DFT results

- Zr₂VAl₃ [R3̄m], Al_Zr (q = 0), supercell of 24 atoms: r²SCAN average nearest-neighbor outward relaxation at the defect site 0.012 Å, displacement d_max of the most displaced host atom 0.072 Å
- ScCoTiSi₂ [C2/m], V_Si (q = 0) (3-fold site), supercell of 30 atoms: r²SCAN average nearest-neighbor outward relaxation at the defect site -0.038 Å, displacement d_max of the most displaced host atom 0.255 Å